Calculations on a free-standing (001) film of 6 cation layers cut from polar orthorhombic (Pca21) Hf0.5Zr0.5O2 (polar axis c, Hf and Zr in alternate planes, 1×2 cell, with 2 × (OH⁻ added on the positive face and H⁺ added on the negative face), doped with 2 N for O and 1 O vacancy per 53 Å² cell, dopants in the outermost cation layer at the polarization's positive face) with LDA on r2SCAN+rVV10 geometries (remark: the same calculation in r2SCAN+rVV10 missed its lab check; includes a lasting rearrangement of the host; includes the doped film's leaving its phase with the dopants in the middle) yield a segregation energy E_seg relative to the slab center (negative = favorable) of -0.333 eV per N.

With one-shot HSE06 on r2SCAN+rVV10 orbitals and geometries, we obtain for an M-phase (P21/c) HfO2 (001) film with 6 layers of metal ions and vacuum on both sides (2×1 cell, bare, doped with 2 N for O and 1 O vacancy per 53 Å² cell, dopants in the second cation layer) (remark: the same calculation in r2SCAN+rVV10 missed its lab check) a segregation energy E_seg relative to the slab center (negative = favorable) of -0.004 eV per N.

With one-shot HSE06 on r2SCAN+rVV10 orbitals and geometries, we obtain for an M-phase (P21/c) ZrO2 (-111) film with 6 layers of metal ions and vacuum on both sides (bare, doped with 2 N for O and 1 O vacancy per 44 Å² cell, dopants in the second cation layer) (remark: the same calculation in r2SCAN+rVV10 missed its lab check) a segregation energy E_seg relative to the slab center (negative = favorable) of -0.132 eV per N.